{"compound": "GeSnO4", "space_group": "P2/c", "method": "PET-OMAD-S (machine-learned potential)", "remark": "without LO-TO splitting", "highest phonon wavenumber at q = 0 (without LO–TO splitting) [cm-1]": 749}
{"compound": "Ca2SnSe2S", "space_group": "Imm2", "system": "+1.5% biaxial strain parallel to (001)", "method": "DFT (PBEsol)", "total (electronic + ionic) dielectric constant": 51.5}